First-principles data

According to transition-state theory on optB88-vdW//r²SCAN+rVV10, the reaction [C2H5S]* + Ru(EtCp)2 → EtCp* + [C2H5S]Ru(EtCp) (Ru(EtCp)2 = bis(ethylcyclopentadienyl)ruthenium) at a full inhibitor layer of diethyl disulfide (bound by Et2S2 → 2 C2H5S*; 2.5 per nm²) on bare (0001) face of ruthenium (1.57 nm² surface unit cell, gas-phase pressure of 10 Pa) (remark: not checked against measurements; from a constrained structure, not a true saddle; the final products' energy is unknown; with estimated vibrations) has a log10 of the net rate per site in s⁻¹, ignoring competing reactions (150 °C) of -37.7, a log10 of the net rate per site in s⁻¹, ignoring competing reactions (250 °C) of -30.8 and a log10 of the net rate per site in s⁻¹, ignoring competing reactions (350 °C) of -26.1.
At the transition-state theory on rev-vdW-DF2//r²SCAN+rVV10 level, the reaction SiMe3(NMe2) → SiMe3* + NMe2* (SiMe3(NMe2) = (dimethylamino)trimethylsilane) on amorphous HfO2 with 6.7 F per nm² (1.19 nm² cell, gas at 10 Pa) (remark: this method missed its lab check on sticking probabilities; a lower path may exist; one patch of a glass that a learned potential made; the product can fall back, so it assumes a further step that takes 1 s; the slab has a lower form; with estimated vibrations) shows a log10 of the net rate per site in s⁻¹, ignoring competing reactions (150 °C) of -6.3, a log10 of the net rate per site in s⁻¹, ignoring competing reactions (250 °C) of -7.2, a log10 of the net rate per site in s⁻¹, ignoring competing reactions (350 °C) of -8.6 and a log10 of the net rate per site in s⁻¹, ignoring competing reactions (450 °C) of -9.6.